Simulation summary

Q: What does r²SCAN+rVV10 give for Na2HgBi [Fm-3m]?
A: The hyperbolic window width ΔE is 0.00 eV, the chroma in the L*a*b* color space is 2, the lightness L* is 77, the CIELAB red–green component is 2, the yellowness (b*) is -2 and the smallest principal plasma frequency ħω_p is 5.09 eV.

Task: estimate the DD-RSH-CAM with spin-orbit coupling result for Na4I3Br [Pm-3m].
Answer: theoretical E_g^dir − E_g (DD-RSH-CAM) 0.00 eV

Q: What does r²SCAN+rVV10 give for Tl4CdTe3 [I4/mcm]?
A: The cell volume per atom is 30.6 Å³/atom.

Q: What does PBEsol, fully quasi-harmonic give for NbOsSn [F-43m]?
A: The mean linear thermal expansion coefficient at room temperature (full QHA, PBEsol) is 7.2 ppm/K.

Task: estimate the r2SCAN meta-GGA result for dolomite-type BaSn(BO3)2.
Answer: density 4.80 g/cc and cohesive energy (E_coh) 6.08 eV atom⁻¹

Task: estimate the r2SCAN meta-GGA result for ScMoC2 [P63/mmc].
Answer: magnetic moment per atom 0.00 μB/atom

Q: What does r²SCAN+rVV10 give for CaSb2S4 [R-3m]?
A: The density is 4.04 g/cc and the cohesive energy (E_coh) is 3.72 eV atom⁻¹.

Task: estimate the r²SCAN+rVV10 result for antimony trioxide (Sb2O3) [Cmc21].
Answer: magnetic moment per atom 0.00 μB/atom